Computed values

Compound & Symmetry & System & Theory & Result \\
\hline
SiS2 & P3221 & at 4.5 GPa & r²SCAN & lowest optical phonon frequency at Γ (imaginary shown as negative) 80.98 cm⁻¹; mean clamped-ion dielectric constant 5.877; static refractive index n(0) averaged over directions 2.424; refractive index difference n$_e$ − n$_o$ 0.134 \\
TlNaCdO$_2$ & C2/m, monoclinic & - & GGA-PBEsol & lowest optical phonon frequency at Γ (imaginary shown as negative) 35.20 cm⁻¹ \\
Ag$_2$HgSiSe$_4$ & I$\bar{4}$2m, tetragonal & under +2.25% shear between [110] and [001] & GGA-PBEsol & lowest optical phonon frequency at Γ (imaginary shown as negative) 17.88 cm⁻¹ \\
Sr$_2$ThLi$_2$S$_5$ & C2/m, monoclinic & - & r²SCAN & lowest optical phonon frequency at Γ (imaginary shown as negative) 67.75 cm⁻¹; mean clamped-ion dielectric constant 4.869; static refractive index n(0) averaged over directions 2.207 \\